Q: What does r2SCAN meta-GGA give for Sr₂CaMg₆ [No. 191]?
A: The mean atoms-in-molecules (AIM) charge on Sr is 1.15 e, the mean atoms-in-molecules (AIM) charge on Ca is 1.25 e and the mean atoms-in-molecules (AIM) charge on Mg is -0.59 e.

Task: estimate the r2SCAN meta-GGA result for Zr₁₀Bi₃Sb₃ [No. 189].
Answer: width of the hyperbolic region 0.00 eV and average interband dielectric loss factor ε″ over the 800–2500 nm band 35

Q: What does r2SCAN+rVV10 give for NaAgCl₅ [No. 15]?
A: The spectral position of the reflectivity minimum is 460 nm and the reflectance R(λ_dip) is 7 %.

Q: What does r2SCAN+rVV10 give for AgCuInGaTe₄ [No. 82]?
A: The E(VB) − E(VB−1) is 0.00 eV.

Q: What does r2SCAN meta-GGA give for KPO3NH3 [P21/c]?
A: The shortest N–H distance is 1.04 angstrom, the shortest P–O distance is 1.51 angstrom and the shortest K–O distance is 2.69 angstrom.

Task: estimate the r2SCAN meta-GGA result for Ba₃Sc₂O₅S [No. 123].
Answer: 3p-projected electron count per S site in the occupied bands 5.4 and occupied S 3p band center relative to the valence band maximum -0.76 eV

Task: estimate the r2SCAN meta-GGA result for Mg2CrRh5B2 [P4/mbm].
Answer: bulk modulus B 185 GPa

Q: What does r2SCAN meta-GGA give for Y₂Pt₃ZnSi₄ [No. 115]?
A: The bulk modulus B is 151 GPa.